crystal	space group	system	method	cleavage energy [J/m²]
2H-MoSSe	P63mc	sheet, 3 layers	DFT (LDA)	0.38